{"compound": "subsurface interstitial S under the Pd(100) surface", "system": "1.6 S atoms/nm², most stable site 2.15 to 4.3 Å deep", "method": "rev-vdW-DF2", "S height above the topmost atoms of the clean surface [angstrom]": -3.67, "minimum S–Pd interatomic distance [angstrom]": 2.18, "net Bader charge of S [e]": 0.03}